Formula & Space group & Functional & Calculated band gap with SOC [eV] \\
\hline
YTa2Ru3 & P4/mmm, tetragonal & r2SCAN meta-GGA & 0.00 \\
URuH5 & Immm, orthorhombic & r2SCAN meta-GGA & 0.00 \\
Ba8Te4Se3S & R-3m, rhombohedral & HSE06 hybrid DFT & 2.11 \\
LaYAu & Amm2, orthorhombic & r2SCAN meta-GGA & 0.00 \\
Y4GaTe2Se & P2/m & r²SCAN+rVV10 & 0.00 \\
Cs4La3YO8 & R-3m, rhombohedral & HSE06 hybrid DFT & 3.73 \\
AuZr6N4 & Cmcm, orthorhombic & HSE06 hybrid DFT & 0.00 \\
V2CTe2 & R-3m, rhombohedral & HSE06 hybrid DFT & 0.00 \\
TiWAs4 & Cm, monoclinic & r2SCAN meta-GGA & 0.00 \\
Cs4PbGe3Br12 & Im-3m, cubic & r²SCAN+rVV10 & 0.42 \\
inverse perovskite Ca3SnN & - & r2SCAN meta-GGA & 0.00 \\
Ba2Cu3AuSb4 & P-4m2, tetragonal & r2SCAN meta-GGA & 0.00 \\
Pd4Sn3Ge & Pm, monoclinic & r2SCAN meta-GGA & 0.00 \\
Y2AgAu & P4/mmm, tetragonal & r2SCAN meta-GGA & 0.00 \\
Sn6Te5S & C2/m, monoclinic & HSE06 hybrid DFT & 0.00 \\
MgZrIrGa & F-43m, cubic & r2SCAN meta-GGA & 0.00 \\